compound; symmetry; system; functional; remark; heat of solution without zero-point correction [eV]; solution energy with zero-point vibrational energy (ZPVE) evaluated at the r2SCAN level [eV]
Ti3SiC2; P63/mmc; O trapped at a vacancy of Si, O next to 3 Ti, including the vacancy's formation, O taken from H2O with release of H2, removed Si referred to the pure element; r2SCAN+rVV10 on rescaled r2SCAN geometries; not checked against measurements; 0.49; 0.26
orthorhombic IrSi; Pnma, #62; interstitial Cl atom (Clᵢ), lowest-energy site, Cl referenced to gas-phase Cl₂; r2SCAN+rVV10 on rescaled r2SCAN geometries; "not checked against measurements; the small cell strains the interstitial, raising its energy"; 4.70; 4.75